Calculated properties

formula	symmetry	system	functional	remark	result
amorphous In-Ga-Zn oxide (In:Ga:Zn = 1:2:1)	-	O atom (neighbours Ga at 1.81 Å (which has 4 O), Ga at 1.85 Å (4 O), In at 2.31 Å (3 O); 3.57 Å from the defect) at an O vacancy holding one H (charge -1; as H on metal; the missing O was bonded to 1 In, 1 Ga and 1 Zn; nearest metals In at 1.6 Å, Zn at 1.9 Å, Ga at 2.1 Å, Ga at 3.1 Å and Ga at 3.3 Å)	HSE06 ΔSCF on r2SCAN geometries	not checked against measurements; a learned potential made the glass; it may ionize in a larger cell; metals trap two of the electrons, and in HSE06 such forms are almost never as stable as charge +1; includes a lasting rearrangement of the glass; without the cell's charged background, about 0.2 eV higher per unit of positive charge	O 1s XPS binding energy shift vs. the mean over O atoms in the defect-free film -0.35 eV
Ge(001)-(2×1) with no spectator adsorbates around the reaction site	-	reaction SiH2* → SiH* + H* (decomposition of an adsorbed fragment; the group's H moves to a surface Ge atom that is two bonds from its site) bridging the two atoms of one dimer (Ge and Sn), 2.56 nm² surface cell	RPBE//r2SCAN+rVV10	r2SCAN+rVV10 missed its lab check on barriers; the surface rearranged as it relaxed	forward activation energy, maximum minimum-to-transition-state rise 1.14 eV
CCHCH2CCCHCHC on Rh(211) with 5.6 preadsorbed O atoms per nm²	-	surface cell area 1.07 nm²	rev-vdW-DF2	the surface itself rearranges; the layer rearranges into a higher form than its reference, and a lower one may exist; the search may have missed a lower arrangement of the layer	shortest C–Rh bond length between adsorbate and surface 1.94 Å; longest intra-adsorbate C-C bond length 1.55 Å
N3Nb4	I4/mmm	chromium-for-niobium substitution (Cr_Nb), lowest-energy inequivalent site, rich limits bounded by the elemental phases or spontaneous vacancy formation, competing compounds not considered	PBEsol on r2SCAN geometries	not checked against measurements	solution energy of Cr under Nb-rich conditions, relative to bulk Cr 1.60 eV; solution energy of Cr under N-rich conditions, relative to bulk Cr -0.44 eV
amorphous In-Ga oxide (In:Ga = 1:5)	-	O atom (bonded to 3 Ga; 2.61 Å from the defect) at interstitial H (charge -1; as H on metal; nearest metals Ga at 1.5 Å, Ga at 2.7 Å, Ga at 2.8 Å, Ga at 2.9 Å and Ga at 3.1 Å)	DFT (r2SCAN)	not checked against measurements; a learned potential made the glass; usually not the lowest form at this charge; without the cell's charged background, about 0.2 eV higher per unit of positive charge; with the core hole its sign may differ	initial-state O 1s core-level binding energy shift relative to the O average in the defect-free film 0.13 eV; O 1s binding energy shift in the initial-state approximation, relative to the same atom without the defect -0.33 eV
clean copper (110) surface	-	ordered monolayer of the carboxylic acid C19H38O2 (R-COOH → RCOO* + ½ H2, R = octadecyl), grafting density 4.46 molecules/nm², 2 per simulation cell	rev-vdW-DF2	not checked against measurements; a thicker slab binds a little more weakly	reaction energy per molecule relative to the uncoated surface and gas-phase molecules (negative = favorable) -2.64 eV; monolayer formation energy per unit area from the uncoated surface and the gas (negative if favourable) -11.8 eV/nm²
a-GaZnO (Ga:Zn = 1:2)	-	O atom (bonded to 2 Ga and 1 Zn; 1.87 Å from the defect) at interstitial H (charge +1; as a hydroxyl; nearest metals Zn at 2.3 Å, Zn at 2.4 Å, Ga at 2.6 Å, Zn at 2.7 Å and Zn at 3.1 Å)	DFT (r2SCAN)	such values missed their lab check; a learned potential made the glass; includes a lasting rearrangement of the glass	¹⁷O quadrupolar coupling constant C_Q 4.53 MHz; ηQ 0.16
luzonite Ga0.75Al0.25As	-	gold-for-gallium substitution (Au_Ga), alloy with ordered site occupancies	DFT (r2SCAN)	-	minimum Au–As interatomic distance in charge state -1 2.51 Å; displacement of Au from the lattice site in charge state -1 0.01 Å; minimum Au–As interatomic distance in charge state -2 2.50 Å; displacement of Au from the lattice site in charge state -2 0.02 Å
BN (boron nitride)	F-43m	B PKA, primary knock-on atom with 4 bonds to N, given 35.7 eV of kinetic energy along [-1 -0.72 0.65], 11° from head-on with a bonded neighbor, aimed 0.3 Å wide of the N atom 1.5 Å ahead, one 184-atom simulation at 0 K	RPBE on r2SCAN geometries	not checked against measurements	stored energy of the relaxed damage 14.33 eV
monoclinic (P21/c) Hf0.5Zr0.5O2 with Y on 6.25% of the cation sites and H on 3.12% of the anion sites	-	stress-free, one quasi-random Hf15Zr15Y2O62H2 cell	r2SCAN+rVV10	-	Born effective charge Z* of Y (average) 3.85 e; Born effective charge Z* of Hf (average) 5.14 e; Born effective charge Z* of Zr (average) 5.21 e; Born effective charge Z* of O (average) -2.60 e; Born effective charge Z* of H (average) -0.90 e
monoclinic gallia	-	calcium-fluorine pair (Ca_Ga–F_O), charge +1, spin 1/2, on the O site with 3 Ga at a mean 1.91 Å and the Ga site with 6 O at a mean 2.00 Å, about C1 symmetry, nucleus: O with 3 Ga at 1.86 to 1.95 Å, 2.78 Å from the atom with the most spin	DD-PBE0 on HSE06 geometries	-	¹⁷O isotropic hyperfine coupling constant -7.21 MHz; ¹⁷O anisotropic hfi parameter (A∥ − a)/2 -6.63 MHz; e²qQ/h for ¹⁷O 6.72 MHz; atomic spin population (Voronoi partitioning) 0.035 electrons
4H-carborundum	-	aluminum-carbon pair (Al_Si–C_i), ground-state structure at each charge state q	hybrid DFT (HSE06)	not checked against measurements	CTL (0/-1) referenced to the valence band edge, cell volume changed hydrostatically by -1.5% 2.005 eV; CTL (0/-1) referenced to the valence band edge, cell volume changed hydrostatically by +1.5% 1.992 eV; (0/-1) charge transition level above the VBM at -2% biaxial strain in the (001) plane 1.844 eV; (0/-1) charge transition level above the VBM at +2% biaxial strain in the (001) plane 1.923 eV; CTL (0/-1) from the valence band edge at -1% strain, [100] uniaxial loading, most favourable orientation 1.932 eV; CTL (0/-1) from the valence band edge at +1% strain, [100] uniaxial loading, most favourable orientation 1.996 eV
amorphous 1:4:1 indium-gallium-zinc oxide	-	Ga atom (bonded to 5 O; 3.35 Å from the defect) at interstitial H (charge -1; as H on metal; nearest metals Ga at 1.7 Å, Zn at 1.8 Å, Ga at 2.8 Å, Ga at 3.0 Å and Ga at 3.1 Å)	HSE06 on r2SCAN geometries	such values missed their lab check; a learned potential made the glass; usually not the lowest form at this charge	C_Q(⁷¹Ga) 17.8 MHz
baddeleyite (zirconium oxide)	-	tin-for-zirconium substitution (Sn_Zr), total magnetic moment 1 μB for q = -1 and 0 μB for q = -2	HISS + one-dimensional multiphonon theory with HSE06 coupling	one charge is never the lowest (negative U); from an extrapolated curve; such values missed their lab check badly, and real capture can be far faster	electron capture cross section by direct multiphonon emission at 300 K for the defect in charge state -1 5.3e-16 cm²
Mo(PhEt)2 adsorbed on Mo(321) precovered with 7.8 O per nm²	-	1.67 nm² cell, PhEt: ethylbenzene	r2SCAN+rVV10//rev-vdW-DF2	the same calculation in rev-vdW-DF2 missed its lab check on clean surfaces; a pose with a barely broken bond is lower; an adsorbate's ring lies on the surface, and has nearly left its metal; an adsorbed state may be short-lived	adsorption energy (negative values indicate binding) -3.06 eV
a-InGaO (In:Ga = 1:1)	-	In atom (bonded to 5 O at 2.04 to 2.24 Å), defect-free, melt-quenched sample 6	LAK on r2SCAN geometries	such values missed their lab check, which had only other elements; a learned potential made the glass	nuclear quadrupole interaction constant C_Q(¹¹⁵In) 312 MHz
substitutional Sc at the Ta site 4.0 Å below the Al-terminated Al3Ta(110) surface	-	-	RPBE on rescaled rev-vdW-DF2 geometries	the same calculation in rev-vdW-DF2 missed its lab check on pure metals	formation energy of substitutional Sc on the Ta site (referenced to the elemental solids) -0.03 eV
the aqueous cleavage of the Si-O bond of Si(OSiH3)(CH3)2-OSiH3 (a cluster model of a low-k organosilicate) by HF with H3PO4	-	3 further explicit waters, etchant at 1 mol/L, its parts already together, an alternative to the lowest path found, direct path with no adduct	ωB97M-V/C-PCM//B3LYP-D4	this method missed its lab check	largest free energy barrier at 25 °C measured from the reactants or any preceding minimum 110.3 kJ mol⁻¹
Ru(0001)-(2×2)-O (hcp hollow, 1/4 ML)	-	band of the skeletal bend at N bonded to two C and two Ru (mixed with the symmetric Ru-N stretch of N bonded to two C and two Ru; the higher in wavenumber of 2 such; one mode per cell) at the reacting site after the step Hf(NMe2)4 → Hf(NMe2)3* + NMe2*, cell area 1.0 nm²	r2SCAN+rVV10	not checked against measurements; the product may have lower forms	per-cell infrared absorption intensity for light polarized normal to the surface 0.3 km/mol
CHNH2* → CNH2* + H* step on Al-terminated D0₂₃-ZrAl3(110)	-	-	RPBE//rev-vdW-DF2	-	forward activation barrier from the adsorbed reactant 0.97 eV
a (001) superlattice of perovskite BaTiO3 and BaSnO3	-	3 and 1 cation planes in turn, stress-free, space group Amm2, pseudocubic axes a ≤ b, single domain at 0 K and fixed strain	r2SCAN+rVV10 with PBEsol's Born charges and ε∞	this method missed its lab check; the cell is polar, so this may be a frozen ferroelectric's response	static relative permittivity εr (lowest principal value) 21.3; middle eigenvalue of the static dielectric tensor 31.8; largest principal zero-frequency dielectric constant 48.8
zinc-blende gallium(III) arsenide	F-43m	tin-vacancy pair (Sn_Ga–V_Ga), charge -1, spin 1/2, about C1 symmetry, nucleus: Sn with 4 As at 2.58 to 2.61 Å, part of the defect, 4.6 Å from the atom with the most spin	r2SCAN on HSE06 geometries	probably depends on the cell's size; sensitive to the k-mesh	atomic spin population (Voronoi partitioning) 0.001 electrons
a 6-atom Mn cluster on bare RuAl(110)	-	lowest form found, unreacted with the surface	DFT (PBEsol)	the same calculation in r2SCAN+rVV10 missed its lab check	Eb/n relative to isolated adatoms (positive = attractive) 0.20 eV; detachment energy of one atom to an isolated adatom 0.18 eV; Eb/n relative to isolated gas-phase atoms (positive = bound) 4.09 eV; fragmentation energy into adsorbed clusters of 3 and 3 atoms 0.72 eV
an extra Mo atom in amorphous SiO2 of ordinary density, built by bond switching	-	charge 0, mean over cells	HSE06 on r2SCAN geometries	not checked against measurements; the glass is a bond-switching model	overall barrier to travel 10 Å from the most stable position 2.17 eV
HF attack on an In(OH)2(H2O)-AsH2 cluster representing InAs with In–As bond rupture in aqueous medium	-	microsolvated by 4 extra waters, 1 mol/L etchant, metal binds the entering ligand first	ωB97M-V/C-PCM//B3LYP-D4	this method missed its lab check; includes the metal's uptake of water; the metal may hold too few waters	ΔG of the reactant complex vs. separated reactants (25 °C) -34.7 kJ mol⁻¹; relative free energy ΔG of IM1 at 25 °C (bond still intact, new ligand other than water at the metal centre, separated reactants taken as zero) -7.0 kJ mol⁻¹; ΔG(TS2, 3 H transfers) vs. separated reactants at 25 °C 60.5 kJ mol⁻¹; Gibbs free energy change at 25 °C from the separated reactants to the second intermediate, with the bond intact and a new non-water ligand on the metal center 3.8 kJ mol⁻¹; relative Gibbs energy of TS3 (In-As scission, 25 °C, separated reactants = 0) 8.6 kJ mol⁻¹; G_rel of the product complex (25 °C, reference: infinitely separated reactants) -4.0 kJ mol⁻¹
sapphire (aluminium oxide)	-	calcium-copper pair (Ca_Al–Cu_i), charge +1, spin 1/2, about C1 symmetry, nucleus: O with 1 Cu at 1.91 Å and 4 Al at 1.91 to 2.10 Å, 1.91 Å from the atom with the most spin	hybrid DFT (HSE06)	-	smallest-magnitude principal value of the ¹⁷O hyperfine tensor -22.1 MHz; ¹⁷O principal hyperfine coupling constant (middle by magnitude) -22.1 MHz; ¹⁷O A-tensor eigenvalue of largest magnitude -66.8 MHz; A_iso^core(¹⁷O) 11.3 MHz
anation of [SnCl(H2O)3]⁺ by Cl⁻ to form [SnCl2(H2O)] + 2 H2O in aqueous medium	-	-	r2SCAN-D4/SMD//B3LYP-D4 with 12 explicit outer waters	the same calculation in ωB97M-V/SMD missed its lab check; the method's mean absolute error on like measurements is 2.9 log units	log stability constant (log₁₀ K) at 25 °C 0.9
wurtzite gallium(III) nitride	-	beryllium-fluorine pair (Be_Ga–F_i), charge -1, Cs symmetry, local vibrational mode: the highest of 7, shared by the defect's Be and F	RPBE at r2SCAN's lattice	-	harmonic frequency ω 807 cm-1
the transition state of the gas-phase silylation Rh(hfac)(CO)2 + SiH2Cl2 → Rh(SiHCl2)(CO)2 + Hhfac	-	singlet path, step 2 of 2; Hhfac: hexafluoroacetylacetone (enol), hfac: hexafluoroacetylacetonate	ωB97X-D3(BJ)	-	H-O bond distance (bond that forms during the reaction) 1.77 Å; Mayer bond index of the H-O bond that the reaction creates 0.06
gaseous pyrrole	-	N atom (bonded to H and 2 C), isolated-molecule calculation	all-electron r2SCAN ΔSCF on r2SCAN+rVV10 geometries	-	N 1s CLS relative to N coordinated to 3 H in an isolated NH3 molecule 0.66 eV
system of one Si atom and a single unsupported 1H-WSe2 sheet without defects	-	-	RPBE-D3(0) on r2SCAN+rVV10 geometries	barely checked against measurements; a lower state that displaces an atom of the sheet isn't counted	energy required to remove the atom from its most stable site to the free-atom state 1.31 eV
wurtzite AlN	P63mc	Sc on Al's site next to a vacancy of Al, in its lowest form at each charge	DFT (r2SCAN)	not checked against measurements	(−2/−3) level relative to the valence band maximum 2.33 eV; pressure dependence of the (-2/-3) level above EV, d(ET − EV)/dP 7 meV/GPa; pressure dependence of the (-2/-3) level depth below EC, d(EC − ET)/dP 35 meV/GPa